compound & space group & case & theory & calculated band gap [eV] \\
\hline
monoclinic InAlPAs(0 1 0) surface & Pm & thickness t = 6.1 Å & PBE0@PBE & 1.64 \\
cubic Si$_{3}$Ge$_{5}$ & P-43m & - & PBE & 0.26 \\